DFT results

PbZn₄Te₅ [#166]
functional: r2SCAN
mass density: 7.219 g/cm3
average distance from each atom to its closest neighbor: 2.901 Å
unit cell dimension a: 4.142 Å
unit-cell parameter c: 51.41 Å
average distance from the Zn site to its 6 nearest neighbors: 2.887 Å

Pd6PtGe4 [P3m1]
functional: PBEsol
mass density: 10.58 g/cm3
average distance from each atom to its closest neighbor: 2.489 Å
unit cell dimension a: 4.047 Å
unit-cell parameter c: 12.44 Å
mean radius of the first coordination shell around the palladium site: 2.836 Å

Hf5ZrMnCd5 [Imm2]
functional: r2SCAN
mass density: 10.99 g/cm3
average distance from each atom to its closest neighbor: 2.834 Å
unit cell dimension a: 4.823 Å
lattice constant b: 14.36 Å
unit-cell parameter c: 6.982 Å
average distance from the Cd site to its 14 nearest neighbors: 3.189 Å

Sn₃Ni₃Cu [#8]
functional: r2SCAN
mass density: 8.500 g/cm3
average distance from each atom to its closest neighbor: 2.517 Å
unit cell dimension a: 11.94 Å
lattice constant b: 4.000 Å
unit-cell parameter c: 5.122 Å
conventional unit-cell parameter β: 107.9 degrees

In₃Np [#221]
functional: PBEsol
mass density: 10.22 g/cm3
average distance from each atom to its closest neighbor: 3.221 Å
unit cell dimension a: 4.555 Å
average distance from the In site to its 12 nearest neighbors: 3.221 Å

ZrTeSe [P1], P1 order with 54% unlike pairs
functional: PBEsol
mass density: 7.070 g/cm3
average distance from each atom to its closest neighbor: 2.796 Å
unit cell dimension a: 5.646 Å
lattice constant b: 7.399 Å
unit-cell parameter c: 7.434 Å

WTi₃CN₂ [#44]
functional: r2SCAN
mass density: 7.951 g/cm3
average distance from each atom to its closest neighbor: 2.076 Å
unit cell dimension a: 4.237 Å
lattice constant b: 4.269 Å
unit-cell parameter c: 8.486 Å
mean radius of the first coordination shell around the titanium site: 2.113 Å

Cu₂Ag₃Ni₂ [#12]
functional: PBEsol
mass density: 10.10 g/cm3
average distance from each atom to its closest neighbor: 2.516 Å
unit cell dimension a: 8.487 Å
lattice constant b: 3.740 Å
unit-cell parameter c: 5.926 Å
conventional unit-cell parameter β: 96.70 degrees

Cd₂SnSTe₂ [#12]
functional: r2SCAN
mass density: 6.470 g/cm3
average distance from each atom to its closest neighbor: 2.876 Å
unit cell dimension a: 7.351 Å
lattice constant b: 12.76 Å
unit-cell parameter c: 7.346 Å
conventional unit-cell parameter β: 109.9 degrees

TaCr8 [I4/mmm]
functional: r2SCAN
mass density: 9.163 g/cm3
average distance from each atom to its closest neighbor: 2.416 Å
unit cell dimension a: 8.655 Å
unit-cell parameter c: 2.888 Å
average distance from the Ta site to its 8 nearest neighbors: 2.579 Å

NbHf₂Sb [#40]
functional: r2SCAN
mass density: 11.71 g/cm3
average distance from each atom to its closest neighbor: 2.795 Å
unit cell dimension a: 5.479 Å
lattice constant b: 7.622 Å
unit-cell parameter c: 7.766 Å
average distance from the Hf site to its 14 nearest neighbors: 3.170 Å

Mn₂PdPtFe₆ [#99]
functional: PBEsol
remark: doubtful
mass density: 10.56 g/cm3
average distance from each atom to its closest neighbor: 2.474 Å
unit cell dimension a: 2.618 Å
unit-cell parameter c: 17.13 Å
average distance from the Mn site to its 12 nearest neighbors: 2.506 Å

IrLiS₂ [#164]
functional: HSE06
mass density: 6.934 g/cm3
average distance from each atom to its closest neighbor: 2.451 Å
unit cell dimension a: 3.598 Å
unit-cell parameter c: 5.623 Å
average distance from the Li site to its 8 nearest neighbors: 2.687 Å

NbNO₅ [#129]
functional: r2SCAN
mass density: 4.138 g/cm3
average distance from each atom to its closest neighbor: 1.490 Å
unit cell dimension a: 6.158 Å
unit-cell parameter c: 3.955 Å
average distance from the N site to its 4 nearest neighbors: 1.358 Å

Ba₄PI₅ [#71]
functional: r2SCAN
mass density: 4.315 g/cm3
average distance from each atom to its closest neighbor: 3.377 Å
unit cell dimension a: 5.000 Å
lattice constant b: 9.291 Å
unit-cell parameter c: 20.12 Å
average distance from the P site to its 6 nearest neighbors: 3.297 Å

HgCdTl₄Si₂Se₈ [#111]
functional: r2SCAN
mass density: 6.825 g/cm3
average distance from each atom to its closest neighbor: 2.612 Å
unit cell dimension a: 8.089 Å
unit-cell parameter c: 6.761 Å
average distance from the Se site to its 2 nearest neighbors: 2.503 Å

Ne [#229], at 2 GPa
functional: HSE06+D3
mass density: 2.213 g/cm3
experiment: Ne (fcc, Fm-3m) at ambient pressure: density 1.51 g/cm³

Sn2Cd3Hg3Se2Te6 [P1]
functional: HSE06
mass density: 6.548 g/cm3
average distance from each atom to its closest neighbor: 2.764 Å
unit cell dimension a: 8.865 Å
lattice constant b: 8.899 Å
unit-cell parameter c: 9.093 Å
average distance from the Sn site to its 4 nearest neighbors: 3.102 Å

In₅ScCu₂P₄S₄ [#121]
functional: HSE06
mass density: 4.387 g/cm3
average distance from each atom to its closest neighbor: 2.462 Å
unit cell dimension a: 5.753 Å
unit-cell parameter c: 22.83 Å
average distance from the Sc site to its 4 nearest neighbors: 2.544 Å

BaAgGa2 [Cmcm]
functional: r2SCAN
mass density: 6.323 g/cm3
average distance from each atom to its closest neighbor: 2.860 Å
unit cell dimension a: 4.399 Å
lattice constant b: 12.50 Å
unit-cell parameter c: 7.349 Å
average distance from the Ag site to its 6 nearest neighbors: 2.668 Å

In₃ScS₆ [#155], R32 order with 50% unlike pairs
functional: HSE06
mass density: 4.410 g/cm3
average distance from each atom to its closest neighbor: 2.555 Å
unit cell dimension a: 6.561 Å
unit-cell parameter c: 35.26 Å

Mg7S5SeTe [R3m]
functional: r2SCAN
mass density: 3.338 g/cm3
average distance from each atom to its closest neighbor: 2.654 Å
unit cell dimension a: 3.778 Å
unit-cell parameter c: 64.84 Å
average distance from the Mg site to its 6 nearest neighbors: 2.674 Å

C₁₄H₁₆Sb₂S₆ [#2], at 4 GPa
functional: r²SCAN+D3(BJ)
mass density: 2.633 g/cm3
average distance from each atom to its closest neighbor: 1.314 Å
mean radius of the first coordination shell around the antimony site: 1.700 Å

SnU [#221]
functional: PBEsol
mass density: 11.88 g/cm3
average distance from each atom to its closest neighbor: 3.187 Å
unit cell dimension a: 3.681 Å
average distance from the Sn site to its 8 nearest neighbors: 3.187 Å

PtNi₃Ba₂P₈ [#115]
functional: r2SCAN
mass density: 5.872 g/cm3
average distance from each atom to its closest neighbor: 2.372 Å
unit cell dimension a: 6.578 Å
unit-cell parameter c: 5.841 Å
average distance from the Pt site to its 4 nearest neighbors: 2.340 Å

Sc2PdAl4Ge2 [I4/mmm]
functional: r2SCAN
mass density: 4.662 g/cm3
average distance from each atom to its closest neighbor: 2.592 Å
unit cell dimension a: 4.112 Å
unit-cell parameter c: 18.94 Å
average distance from the Pd site to its 8 nearest neighbors: 2.493 Å

BiAgTe₂ [#166], started as R-3m
functional: PBEsol
mass density: 8.486 g/cm3
average distance from each atom to its closest neighbor: 2.992 Å
unit cell dimension a: 4.341 Å
unit-cell parameter c: 20.58 Å
shortest distance between bismuth and a neighbouring atom: 3.135 Å
experiment: BiAgTe2 (room-temperature phase, hexagonal): density 8.3 g/cm³ (298 K, not thermodynamically stable, X-ray)

Ni₄In₃Co [#123]
functional: r2SCAN
mass density: 9.359 g/cm3
average distance from each atom to its closest neighbor: 2.614 Å
unit cell dimension a: 3.050 Å
unit-cell parameter c: 12.17 Å
average distance from the In site to its 12 nearest neighbors: 2.802 Å

CH4N2O [P21/c]
functional: HSE06+D3
mass density: 1.398 g/cm3
average distance from each atom to its closest neighbor: 1.092 Å
lattice constant b: 6.317 Å
unit-cell parameter c: 12.39 Å
conventional unit-cell parameter β: 90.21 degrees
mean radius of the first coordination shell around the oxygen site: 1.220 Å

InS [#194]
functional: rev-vdW-DF2
mass density: 4.559 g/cm3
average distance from each atom to its closest neighbor: 2.543 Å
unit cell dimension a: 3.893 Å
unit-cell parameter c: 16.31 Å
average distance from the In site to its 4 nearest neighbors: 2.609 Å
experiment: InS (orthorhombic, Pnnm): density 5.2 g/cm³ (298 K)

CrNb₂B₆ [#191]
functional: PBEsol
mass density: 6.470 g/cm3
average distance from each atom to its closest neighbor: 1.949 Å
unit cell dimension a: 5.280 Å
unit-cell parameter c: 3.218 Å
average distance from the Nb site to its 12 nearest neighbors: 2.395 Å

GaSe [#194]
functional: r2SCAN
mass density: 5.001 g/cm3
average distance from each atom to its closest neighbor: 2.663 Å
unit cell dimension a: 4.613 Å
unit-cell parameter c: 5.359 Å
shortest distance between gallium and a neighbouring atom: 2.663 Å
experiment: GaSe (hexagonal): density 5.03 g/cm³ (300 K)